Computed values

Calculations on H_i[0] in monoclinic C5SiTa5Ti (Cm) (36-atom cell, from the pure elements) with PET-MAD-S 1.6 (machine-learned potential) yield a formation energy of 0.4 eV. With MACE-MPA-0 (machine-learned potential), we obtain for Br_I[0] in monoclinic ordered MnClBr0.5I0.5 (Cm) (24-atom cell, from the pure elements) (remark: doubtful: it includes the strain energy of another functional's geometry) a formation energy of -0.8 eV. Calculations on a neutral Mg-on-Sr antisite in Sr3MgP (Pm-3m) (40-atom cell, from the pure elements) with rSCAN (remark: doubtful: it includes the strain energy of another functional's geometry) yield a formation energy of 1.2 eV. Calculations on a neutral Se vacancy (site 5 of 8) in Cd4HgZn3Se8 (Cm) (32-atom cell, from the pure elements) with HSE06 (remark: doubtful: it includes the strain energy of another functional's geometry) yield a formation energy of 3.3 eV. Calculations on Cd_Sb[0] in tetragonal Cd2La2O2PSb (P4mm) (32-atom cell, from the pure elements) with N12 (remark: doubtful) yield a formation energy of 1.6 eV. Calculations on Ru_Co[0] in cubic MnRuCoGa intermetallic (F-43m) (32-atom cell, from the pure elements) with PET-OMat-S (machine-learned potential) yield a formation energy of 0.0 eV. Calculations on Va_Ta[0] (site 1 of 2) in orthorhombic ordered Ta0.375Nb0.625P (Amm2) (32-atom cell, from the pure elements) with r2SCAN+D3(BJ)-ATM yield a formation energy of 4.7 eV. With SevenNet-l3i5 (machine-learned potential), we obtain for La_Ga[0] (site 2 of 3) in tetragonal La2Ir3AgGa4 intermetallic (P-4m2) (30-atom cell, from the pure elements) a formation energy of 0.6 eV.